First-principles data

- Sr4RaBaS6 (C2/m, monoclinic): HSE06 hybrid DFT mean nearest-neighbour (NN) distance of radium for a coordination number of 6 3.215 Å, mean nearest-neighbour (NN) distance of barium for a coordination number of 6 3.176 Å